Calculated properties

beta-trisilicon tetranitride, pair made of a vacancy on the N sublattice and C on the N site (V_N–C_N), charge +1, spin 1/2, on the N site with 3 Si at a mean 1.74 Å and the N site with 3 Si at a mean 1.74 Å, about C1 symmetry, nucleus: N with 3 Si at 1.72 to 1.74 Å, 2.8 Å from the atom with the most spin | r²SCAN on HSE06 geometries (remark: this charge is never the stable one) | quadrupolar coupling constant CQ for nitrogen-14 -2.03 MHz | local spin population from Voronoi analysis 0.029 electrons